V_O–H complex near the m-HfO₂(001)/a-SiO₂ interface, 5.9 Å from interface 1 in m-HfO₂ by DFT-r2SCAN (remark: one site in one model; not checked against measurements) -> binding energy (positive if bound) relative to interstitial H 4.7 Å into the monoclinic HfO2 (Fermi level at mid-gap of monoclinic HfO2) 1.47 eV